Simulation summary

According to r2SCAN with semicore states, an O atom (bonded to 3 In and 1 Ga at 1.89 to 2.38 Å) in melt-quenched amorphous InGaZnO4 (quench rate 270 K/ps) (melt-quench model no. 6, without defects) (remark: such values missed their lab check; a learned potential made the glass) has a ¹⁷O NMR quadrupolar coupling parameter C_Q of -2.46 MHz.